DFT results

1. Sr2CePtO6 (C2/m): HSE06 computed minimum direct energy gap 3.33 eV